bare (100) face of MgO, Xe atom (bonded to 2 F) of intact adsorbed XeF2, coverage = 0.71/nm2 by r2SCAN+rVV10 (remark: at best metastable, as a reacted form is lower) → d_min(Xe–F) 1.99 Å, d_max(Xe–F) 2.04 Å, vertical distance above the highest heavy atom of the adsorbate-free surface 3.1 Å
orthorhombic antipolar HfO2 (space group No. 61, Pbca) containing lanthanum on 6.25% of its cation sites and charge-balancing oxygen vacancies on 1.56% of its O sites, coherent with the (111) plane of the polar phase at +2% biaxial strain, in its own most stable orientation, one SQS supercell (Hf30La2O63) by PBEsol (remark: not checked against measurements) → calculated band gap E_g (counting any defect levels) 4.1 eV
wurtzite aluminum nitride (P63mc, #186), zirconium dopant on an aluminum site (Zr_Al), charge -1, spin 1, about C3v symmetry, nucleus: N with 3 Al at 1.83 to 1.86 Å and 1 Zr at 2.14 Å, 2.14 Å from the atom with the most spin, mean of 3 alike by PBEsol on HSE06 geometries → isotropic ¹⁴N hfcc -0.60 MHz, axial part b of the ¹⁴N hyperfine interaction (A∥ = a_iso + 2b) 1.02 MHz, ¹⁴N quadrupole coupling constant e²qQ/h -0.69 MHz, net unpaired spin inside the atomic Voronoi polyhedron 0.076 electrons
bixbyite indium oxide, nitrogen–hydrogen complex (N_O–H_i), net magnetization 1 μB (q = +3), 0 μB (q = +2), metastable geometry for q = +3 by HSE06 (remark: it has rearranged away from the named sites; one charge is never the lowest (negative U); the pair isn't bound at some charges; such values missed their lab check) → relaxation energy in charge state +3, from the equilibrium geometry of charge state +2 1.18 eV, relaxation energy in charge state +2, from the equilibrium geometry of charge state +3 1.38 eV
α-cristobalite SiO2(101) surface with a coverage of 4.9 Cl/nm², etch step (*O)3SiCl + HCl(g) + H2O(g) → (*O)2SiCl2 + *OH + H2O(g) (HCl breaking the Si-O back bond, with H2O as the proton's relay), simulation box with 1.63 nm² in-plane area by r2SCAN+rVV10 (remark: so low a frequency is only rough) → transition-state imaginary frequency ν‡ (lower limit) 73 cm^-1
reaction AlH(EtCp)* → Al(EtCp)* + H* on Al/Co-terminated CoAl(110) by harmonic transition-state theory on optB88-vdW//rev-vdW-DF2 (remark: the same calculation in rev-vdW-DF2 missed its lab check on barriers; an adsorbate's ring lies on the surface, and has nearly left its metal) → log₁₀ of the forward rate constant k_f (s⁻¹) at 200 °C 12.8, log₁₀ of the forward rate constant k_f (s⁻¹) at 300 °C 12.8, log₁₀ of the forward rate constant k_f (s⁻¹) at 400 °C 12.9
Sc on S's site in free-standing monolayer 2H-WS2 by HSE06 (remark: not checked against measurements) → E_f(q=0) relative to hcp Sc and α-S 2.32 eV
cubic boron arsenide (F-43m, #216), iron dopant on a boron site (Fe_B), μ_tot(q = 0) = 5 μB, μ_tot(q = -1) = 4 μB by r2SCAN + one-dimensional multiphonon theory with HSE06 coupling (remark: the spin is unsure; other routes probably dominate; depends on where the coupling is taken; such values missed their lab check badly, and real capture can be far faster) → hole capture cross-section σ_p at 300 K via direct multiphonon emission, defect charge q = -1 before capture 7.4e-24 cm²
bare (0001) β-Si3N4, F atom (in F4Mo; bonded to Mo, and to Si of the surface) of reacted MoF6 (split into F3Mo (on N) and 3 × F (on Si)), coverage = 0.67/nm2 by HSE06 ΔSCF on r2SCAN+rVV10 geometries (remark: its lab check passed, but had no case like this; the surface is metastable, as it has a lower form; other products may be lower) → F 1s core ionization energy (relative to the vacuum level of the surface with no adsorbate, calibrated using one experimental peak) 692.60 eV
otherwise H-covered Si(110), band of the bend of SiH bonded to three Si (4 modes per cell) beside the reacting site before the step SiHCl3(g) → SiHCl2* + Cl* (at two bonded surface atoms (bare Ge and bare Ge)), 1.3 nm² cell by PBEsol (remark: not checked against measurements; rough, from few k-points) → total in-plane IR intensity per cell (both components added) 1100 km/mol
H_i in the interface region of Al2O3 on As-terminated GaAs(001), 7.3 Å into the GaAs from interface 2, the lower As-terminated (001) face of GaAs against Al2O3, bonded to 1 As + 1 Ga at charge +1, bonded to 1 Ga at charge -1 by HISS (remark: one site in one model; its depth differs with its charge; the same calculation in HSE06 missed its lab check) → defect effective U parameter centered on charge state 0 -0.52 eV
Cu2Al3 intermetallic (P-3m1, #164), freestanding 2-nm-thick (0001)-oriented thin film, 20 atomic planes, both surfaces ending in Al 0.95 Å above the adjacent Cu plane as cut by r2SCAN (remark: magnetic here, unlike the bulk, perhaps spuriously; another spin state competes) → maximum atomic magnetic moment 0.06 Bohr magnetons, minimum local magnetic moment (negative if antiparallel to the largest) 0.00 Bohr magnetons, net magnetic moment per 20-atom cell (sum of atomic moments) 0.18 Bohr magnetons
bare Mo(110) surface, surface Mo atom (bonded to 10 Mo, and to F of the adsorbate; 0.1 Å above the adsorbate-free surface's top heavy atom) beside reacted SiMe3F (split into C2H6FSi (on Mo) and CH3 (on Mo)), coverage = 0.89/nm2 by r2SCAN+rVV10 (remark: other products may be lower) → min. Mo-Mo bond distance 2.68 Å, maximum Mo–Mo bond length 3.19 Å, bond length between surface Mo and adsorbate F 2.32 Å
Si3N4 with an overlayer of SiO2, Si atom (bonded to 4 N at 1.70 to 1.75 Å; 2.8 Å from the defect's centre; 6.2 Å into the amorphous Si3N4 from the other interface) at interstitial Si (charge +2; 6.8 Å into the amorphous Si3N4 from the interface) in a stack by HSE06 (remark: one small model of the interface; includes a wider rearrangement of the stack; a bond of the stack has broken) → ground-state intrinsic atomic orbital charge q_IAO of Si 1.46 e
Cl adsorbed on clean Ir(100), coverage 20.4 nm⁻², reaction Cl(g) → Cl(surface), periodic surface cell, 1.18 nm² in area by rev-vdW-DF2//r2SCAN+rVV10 (remark: r2SCAN+rVV10 missed its lab check; a rebuilt layer, which a real surface needn't reach; r2SCAN+rVV10's magnetism here may be an artefact) → mean reaction energy between zero coverage and this coverage -2.48 eV
product-side complex in the gas-phase protolytic ligand exchange NbF5 + HBr → NbBrF4 + HF, 2S+1 = 1 by r2SCAN-D4//ωB97X-D3(BJ) (remark: not checked against measurements) → enthalpy change from the free reactants at 298 K 0.5 kJ mol⁻¹
amorphous In-Ga-Zn oxide (In:Ga:Zn = 3:2:1), O atom (bonded to 3 In and 1 Ga at 1.97 to 2.22 Å), defect-free, quenched sample 4 by r2SCAN with semicore states (remark: such values missed their lab check; a learned potential made the glass) → ¹⁷O quadrupolar coupling constant C_Q 2.40 MHz
OH-covered amorphous HfO2 (6.7 nm⁻²) whose OH was then replaced by F at 5.0 nm⁻², recoil ejection of HfF from the surface, outward normal recoil of the whole HfF group, 3 Hf-O and 2 Hf-F bonds to the surface, Hf 1.91 Å below the highest atom, 1.19 nm² cell at 0 K by r2SCAN (remark: a learned potential made the glass) → mean Bader charge ⟨q_O⟩ of its bonding partners before the recoil -1.27 e
initially clean Cu(111) with 4.6 O atoms added per nm², recoil ejection of O from the surface, outermost surface O, 3-fold coordinated to Cu, kicked straight out along the normal, lateral cell area 0.66 nm², 0 K by r2SCAN molecular dynamics (remark: not checked against measurements) → outward E_kin of O after escape (estimate for 5.092 eV recoil) 0.10 eV, outward E_kin of O after escape (estimate for 6.972 eV recoil) 2.09 eV
additional C atom in a-Ta50Si20N30, in one cell, at the highest saddle of the easiest endless path, with nearby atoms Si 1.89, Si 1.90, Ta 2.12, Ta 2.17, Ta 2.34 Å away by r2SCAN (remark: a learned potential made the glass; no mode is imaginary here, as the unstable one also moves the host) → C vibrational frequency (frozen host, lowest of three modes) 251 cm^-1, C vibrational frequency (host atoms fixed, middle of three modes) 645 cm^-1, vibration frequency of the stiffest of the three carbon modes in a static host 703 cm^-1
3C-SiC (F-43m) with V on 6.25% of the Si sites (3.0×10²¹ cm⁻³), periodic array of neutral dopants, at the undoped r2SCAN lattice, site symmetry -42m, no spin-orbit coupling by LAK on r2SCAN geometries (remark: not checked against measurements; another form is close in energy, and other methods may prefer it) → calculated average majority-spin V d-level energy in the gap above the valence-band edge 1.38 eV, calculated E_d,min − E_V for the majority-spin V d level in the gap 1.28 eV, calculated highest energy of the majority-spin V d-like gap state above the top of the valence band 1.47 eV, filling of the majority-spin V d level in the gap 100 %, percentage of the majority-spin V d level in the gap residing on V 82 %
fluorite calcium fluoride, oxygen–fluorine complex (O_F–F_i), lowest-energy structure taken separately for each charge by DD-r2SCAN (remark: not checked against measurements) → ΔV_rel (q = -1, E_F = E_V) 10.0 Å³, Ω_rel for q = -1 with E_F at the conduction-band minimum -1.3 Å³
underdense amorphous InGaZnO4 of density 5.24 g/cm³, Ga atom (with a share of the trapped electrons; neighbours O at 1.86, 1.88 and 1.89 Å; nearest metal Zn at 2.59 Å; 1.56 Å from the defect) at an O vacancy with one H 2.4 Å away (charge -1; as H on metal; the missing O was bonded to 1 Ga and 2 Zn; the metals nearest to the vacant site are Zn at 1.5 Å, Ga at 1.6 Å, Zn at 1.6 Å, Zn at 3.5 Å and Ga at 3.6 Å) by HSE06 on r2SCAN geometries (remark: such values missed their lab check; a learned potential made the glass; metals trap two of the electrons, and in HSE06 such forms are almost never as stable as charge +1) → ⁷¹Ga quadrupole coupling constant (C_Q) -9.6 MHz, EFG asymmetry parameter η 0.81
V_O + 2 H near the a-Al2O3/a-SiO2 interface, depth in a-Al2O3 = 5.2 Å, relative to interface 1 by HSE06 (remark: one site in one model; includes a wider rearrangement of the stack; this method missed its lab check) → E(+2/0) − E_V, with E_V of amorphous Al2O3 4.30 eV
amorphous ternary oxide containing indium and gallium in a mole ratio of 1 to 2, Ga atom (bonded to 5 O; 2.43 Å from the defect) at interstitial H (charge -1; as a hydroxyl; nearest metals Ga at 2.3 Å, Ga at 2.4 Å, Ga at 2.6 Å, Ga at 3.0 Å and In at 3.3 Å) by LAK on r2SCAN geometries (remark: such values missed their lab check; a learned potential made the glass; metals trap two of the electrons, and in HSE06 such forms are almost never as stable as charge +1) → ⁷¹Ga quadrupole coupling constant (C_Q) -10.8 MHz
the reaction CH3N* → CH2N* + H* on Ni/Si-terminated NiSi(010) (axes b < a < c) by harmonic transition-state theory on rev-vdW-DF2 (remark: this method missed its lab check on barriers; the barrier may be too low, as DFT didn't follow the whole path) → log₁₀ of the forward rate constant k_f (s⁻¹) at 200 °C 1.0, log₁₀ of the forward rate constant k_f (s⁻¹) at 300 °C 3.0, log₁₀ of the forward rate constant k_f (s⁻¹) at 400 °C 4.5, log10 of the backward rate constant in site⁻¹ s⁻¹ at 300 °C and unit coverages 6.9
atomic Ta adsorbed on Si-terminated TaSi2(10-12) precovered with 3.9 Cl per nm², 1.53 nm² cell by optB88-vdW//rev-vdW-DF2 (remark: the same calculation in rev-vdW-DF2 missed its lab check on clean surfaces; an adsorbed state may be short-lived) → formation energy relative to Ta(s) 1.05 eV, shift in adsorption energy vs. the clean surface (positive if weaker) 0.09 eV
wurtzite-type Zn0.67Mg0.33O containing Ge at 4.17% of cation sites and charge-balancing cation vacancies at 4.17% of cation sites, relaxed lattice parameters and positions (zero stress), one Zn28Mg16Ge2O48 SQS, no configurational averaging by r2SCAN+rVV10 (remark: this method missed its lab check) → ε_∞,⊥ 3.58, ε∞ (E ∥ c) 3.64
amorphous In-Zn oxide (In:Zn = 1:2), O atom (bonded to 1 In and 3 Zn; 3.79 Å from the defect) at interstitial H (charge -1; as a hydroxyl; nearest metals Zn at 2.3 Å, Zn at 2.5 Å, In at 2.6 Å, In at 2.6 Å and In at 2.8 Å) by r2SCAN (remark: not checked against measurements; a learned potential made the glass; it may ionize in a larger cell; metals trap two of the electrons, and in HSE06 such forms are almost never as stable as charge +1; includes a lasting rearrangement of the glass; without the cell's charged background, about 0.2 eV higher per unit of positive charge; with the core hole its sign may differ) → initial-state O 1s core-level binding energy shift relative to the O average in the defect-free film 0.04 eV, ΔE_B(O 1s, initial state) with respect to the same site in the defect-free cell 0.05 eV
surface-fluorinated monoclinic ZrO2(-111) (F coverage: 18.0 atoms/nm²), reaction Zr* + F* + Htfac(g) → Zr(tfac)* + HF(g) (tfac = trifluoroacetylacetonate) at a top Zr atom (originally bonded to 6 F; already out on the surface, 6.4 Å from its lattice site), for a reconstructed variant of the surface, lateral cell area 1.33 nm² by r2SCAN+rVV10 (remark: not checked against measurements; the surface has many rebuilt forms, and lower ones may exist; the surface is metastable, as it has a lower form) → ΔE of ligand uptake -0.99 eV
amorphous ternary oxide containing gallium and zinc in a mole ratio of 5 to 1, O atom (bonded to 2 Ga and 1 Zn; 3.43 Å from the defect) at an O vacancy holding two H (charge +2; as one H on metal and a hydroxyl; the missing O was bonded to 2 Ga and 1 Zn; nearest metals Ga at 1.8 Å, Ga at 2.1 Å, Zn at 2.5 Å, Ga at 2.9 Å and Ga at 3.1 Å) by HSE06 on r2SCAN geometries (remark: such values missed their lab check; a learned potential made the glass) → ¹⁷O quadrupolar coupling constant C_Q -5.74 MHz
O atom in an interstitial position near the boundary between monoclinic HfO2(001) and amorphous SiO2, 6.3 Å into the monoclinic HfO2 from interface 1, bonded to 3 Hf + 1 O at charge +2, bonded to 3 Hf at charge -2 by r2SCAN (remark: one site in one model; the defect moves or rebonds away from this site; its depth differs with its charge; the same calculation in HSE06 missed its lab check) → defect effective U parameter centered on charge state -1 -0.35 eV